Task: estimate the DFT-PBEsol result for RuIr [#187] (-1.2% (0001) biaxial strain) (remark: doubtful).
Answer: total energy per atom referenced to zero strain 8.905 meV per atom

Q: What does DFT-PBEsol give for Li<sub>8</sub>S<sub>3</sub>O [#221] (+2.25% (001) biaxial strain)?
A: The total energy per atom referenced to zero strain is 4.519 meV per atom and the average in-plane stress (tensile positive) is 2.409 GPa.

Task: estimate the PET-OMat-S (machine-learned potential) result for 15R-ZnS (uniaxial strain ∥ [11-20]: -1.2%).
Answer: total energy per atom referenced to zero strain 0.818 meV per atom and uniaxial stress σ (positive in tension) -1.109 GPa

Q: What does EAM (force field) give for Co<sub>3</sub>Ni<sub>3</sub>Cu<sub>2</sub> [#25] (+2% (100) biaxial strain)?
A: The total energy per atom referenced to zero strain is 8.145 meV per atom and the average in-plane stress (tensile positive) is 5.547 GPa.

Task: estimate the PET-OMAD-S (machine-learned potential) result for Cu3TaSe3S [R3m] (+1.5% biaxial strain in the (11-20) plane).
Answer: total energy per atom referenced to zero strain 2.194 meV per atom and average in-plane stress (tensile positive) 1.066 GPa

Task: estimate the DFT-PBEsol result for In<sub>2</sub>GaAlSe<sub>6</sub> [#146] (uniaxial strain ∥ [0001]: +2.25%).
Answer: total energy per atom referenced to zero strain 3.049 meV per atom and uniaxial stress σ (positive in tension) 1.932 GPa

Q: What does DFT-PBEsol give for GeSi<sub>3</sub> [#8] (-3% (001) biaxial strain) (remark: doubtful)?
A: The total energy per atom referenced to zero strain is 25.58 meV per atom.

Q: What does PET-OMat-S (machine-learned potential) give for AuAg<sub>3</sub> [#65] (+3% strain along the [001] axis, no transverse cell relaxation)?
A: The total energy per atom referenced to zero strain is 5.737 meV per atom and the uniaxial stress σ (positive in tension) is 3.259 GPa.